Calculated properties

When Mg (P63/mmc) is calculated with rev-vdW-DF2, the atomization energy per atom is 1.37 eV per atom. As measured, Mg (hcp, P63/mmc) has a cohesive energy of 1.5 eV per atom (298 K).